Within r2SCAN meta-GGA, MoPd₅Ag₂ (space group I4/mmm) is found to have a resistivity–mean free path product along the worst axis of 23.1 ×10⁻¹⁶ Ω m².

Within r2SCAN meta-GGA, BaSrSnO₄ (space group Cmcm) is found to have a mean net atomic charge of Ba from Bader analysis of 1.54 e, a mean net atomic charge of Sr from Bader analysis of 1.62 e, a mean net atomic charge of Sn from Bader analysis of 2.54 e and a mean net atomic charge of O from Bader analysis of -1.42 e.

Sr₂FeTeO₆ (space group P-1) was studied in r2SCAN+U, where its magnetic moment per atom equals 0.0 Bohr magnetons per atom.

Within r2SCAN+rVV10, the 121Sb Mössbauer spectrum of Ba₂Mg₂Sb₂O (space group P6₃/mmc) is found to have a Sb isomer shift relative to InSb of 1.61 mm/s, a signed quadrupole coupling constant (QCC) of Sb of 3.74 mm/s, an EFG V_zz (Sb) of -8.53 ×10²¹ V/m² and an asymmetry parameter of the electric field gradient at Sb of 0.00.

Ba₃Sr₂Sb₃ (space group P6₃/mcm) was studied in r2SCAN+rVV10, where its shear elastic modulus equals 20.2 GPa, its Young's modulus E equals 49.7 GPa, its Poisson ratio equals 0.23, its calculated density equals 4.99 g/cm³, its inverse volume compressibility equals 29.4 GPa and its Ranganathan–Ostoja-Starzewski anisotropy index equals 0.35.

Within r2SCAN meta-GGA, Nb₅Sb₄ (space group I4/m) is found to have a shear elastic modulus of 51.0 GPa, a Young's modulus E of 131 GPa, a Poisson ratio of 0.28, a calculated density of 8.18 g/cm³, an inverse volume compressibility of 100 GPa and a Ranganathan–Ostoja-Starzewski anisotropy index of 2.2. In the lab, it shows a density of 8.17 g/cm³.

Within r2SCAN meta-GGA, Gd2B5 (space group P21/c) is found to have a N(E_F) of 0.16 per eV per atom.

KTl₂RhCl₆ (space group P2₁/c) was studied in r2SCAN+rVV10, where its average Bader volume of K equals 19.9 Å3, its average Bader volume of Tl equals 31.2 Å3, its average Bader volume of Rh equals 13.2 Å3 and its average Bader volume of Cl equals 29.3 Å3.

MgPaPuO₆ (space group P-31c) was studied in r2SCAN meta-GGA, where its electron DOS effective mass equals 37 m_e, its effective DOS N_c (T = 300 K) equals 5.7e+21 cm^-3, its separation between the lowest conduction band and the next one of the same spin equals 0.00 eV, its energy distance to the bottom of the conduction band of opposite spin equals 0.36 eV, its m_h* equals 4.5 m_e and its hole density-of-states effective mass equals 4.0 m_e.

KV(SO₄)₂ (space group C2/m) was studied in r2SCAN+U, where its spacing between the uppermost valence band and the next one of like spin equals 0.34 eV.

BaSrCa₂Pt (space group P4/mmm) was studied in r2SCAN meta-GGA, where its mean net atomic charge of Ba from Bader analysis equals 0.55 e, its mean net atomic charge of Sr from Bader analysis equals 1.02 e, its mean net atomic charge of Ca from Bader analysis equals 0.99 e and its mean net atomic charge of Pt from Bader analysis equals -3.33 e.

Within HSE06 hybrid DFT, Na2FeF5 (space group C2/c) is found to have a largest sphere-integrated Fe moment magnitude of 4.10 μ_B and a largest sphere-integrated F moment magnitude of 0.10 μ_B.

Within r2SCAN+rVV10, Tl₂HfI₅Cl (space group I4mm) is found to have an average Bader volume of Tl of 35.5 Å3, an average Bader volume of Hf of 13.3 Å3, an average Bader volume of I of 44.8 Å3 and an average Bader volume of Cl of 33.1 Å3.

Within r2SCAN meta-GGA, Sr₈Au₂Zn (space group C2/m) is found to have a mean atomic volume of 39 Å^3/atom.

NaIn₂SbO₆ (space group R3) was studied in r2SCAN meta-GGA, where its energy above hull (E_hull) equals 32 meV atom⁻¹, its E_coh equals 4.33 eV atom⁻¹, its calculated density equals 6.18 g/cm³ and its DFT+SOC formation energy equals -1.782 eV atom⁻¹.

Within r2SCAN meta-GGA, Ca₂NiAsN (space group P4/mmm) is found to have a magnetic moment per atom of 0.0 Bohr magnetons per atom.